First-principles data

formula  theory  remark  grain boundary energy [J/m²]
Σ11 (113)[1-10] symmetric tilt grain boundary in rock-salt MgO  DFT-HSE06  not checked against measurements  2.636